r2SCAN-D4/SMD//B3LYP-D4 run on In–As bond oxidation in In(OH)2(H2O)-AsH2 (InAs cluster model) by aqueous H2O2, 3 additional explicit water molecules, 1 M etchant, stepwise oxidation (remark: this method missed its lab check; the change with temperature is unreliable; the metal has fewer neighbors than in many solids, so may react far more easily than its film; the metal may hold too few waters; ωB97M-V's barriers on metals are below measured ones) finished: lg(k/s⁻¹) per bond from Eyring theory at 80 °C and c(etchant) = 1 mol/L = 2.7
PBE0-D3(BJ)/SMD//B3LYP-D4 run on Si-H scission in the SiGe cluster model SiH2(GeH3)-H by H2O, assisted by H3PO4, in water, adduct-free direct pathway, 1 M etchant, 3 added explicit waters (remark: this method missed its lab check; the change with temperature is unreliable) finished: lg(k/s⁻¹) per bond from Eyring theory at 80 °C and c(etchant) = 1 mol/L = -7.4, lg(k/s⁻¹) per bond from Eyring theory at 160 °C and c(etchant) = 1 mol/L = -5.4
r2SCAN-D4/SMD//B3LYP-D4 run on wet-chemical oxidation of the Si-H bond of edge SiH-H on an H-capped Si₁₀ cluster approximating a Si(100) surface, by H2O2 with added HF, in water, 3 additional explicit water molecules, 1 M preassociated etchant, single-step oxidation (remark: this method missed its lab check; the change with temperature is unreliable) finished: per-bond log10 TST rate (rate in s⁻¹) for 1 M preassociated etchant at T = 80 °C = -2.5
r2SCAN-D4/SMD//B3LYP-D4 run on the aqueous cleavage of the Ge-H bond of GeH(SiH3)2-H (a cluster model of SiGe) by water (helped by H3PO4), 3 further explicit waters, etchant at 1 mol/L, direct path with no adduct (remark: this method missed its lab check; the change with temperature is unreliable; ωB97M-V's barriers for Ge and SiGe are far above those from measured etch rates) finished: lg(k/s⁻¹) per bond from Eyring theory at 80 °C and c(etchant) = 1 mol/L = -9.2, lg(k/s⁻¹) per bond from Eyring theory at 160 °C and c(etchant) = 1 mol/L = -6.9
ωB97M-V/C-PCM//B3LYP-D4 run on the aqueous cleavage of the Si-N bond of SiF3-N(CH3)SiH3 (a cluster model of SiCN) by HF with H3O⁺, 3 further explicit waters, etchant at 1 mol/L, its parts already together, associative path (remark: this method missed its lab check; the change with temperature is unreliable; rough, as its top isn't a saddle; ωB97M-V's Si-N barriers are far below those from measured etch rates) finished: per-bond log10 TST rate (rate in s⁻¹) for 1 M preassociated etchant at T = 80 °C = 2.0
PBE0-D3(BJ)/SMD//B3LYP-D4 run on Si-N bond scission by aqueous HF in Si(OH)3-NH2 (a model cluster for Si3N4), 1 M etchant, 2 more waters treated explicitly, associative channel (remark: this method missed its lab check; the change with temperature is unreliable; ωB97M-V's Si-N barriers are far below those from measured etch rates) finished: lg(k/s⁻¹) per bond from Eyring theory at 80 °C and c(etchant) = 1 mol/L = 8.6
PBE0-D3(BJ)/SMD//B3LYP-D4 run on H3PO4-induced splitting of MoO2(OH)-OMoO2OH (MoO3 model cluster) at its Mo–O bond under aqueous conditions, no extra explicit waters, [etchant] = 1 mol/L, route where the incoming group first coordinates the metal (remark: this method missed its lab check; the change with temperature is unreliable; the metal has fewer neighbors than in many solids, so may react far more easily than its film; the metal may hold too few waters; ωB97M-V's barriers on metals are below measured ones; forms with a further bridge, which can be much lower, were left out) finished: lg(k/s⁻¹) per bond from Eyring theory at 80 °C and c(etchant) = 1 mol/L = 7.7, lg(k/s⁻¹) per bond from Eyring theory at 160 °C and c(etchant) = 1 mol/L = 6.9
ωB97M-V/C-PCM//B3LYP-D4 run on aqueous cleavage of the Si-O bond of Si(C(CH3)3)(CH3)2-OSiH3 (a cluster model of a silylated oxide or low-k film) by HF2⁻, adduct-free direct pathway, 1 M etchant, 3 added explicit waters (remark: this method missed its lab check; the change with temperature is unreliable) finished: lg(k/s⁻¹) per bond from Eyring theory at 80 °C and c(etchant) = 1 mol/L = -5.2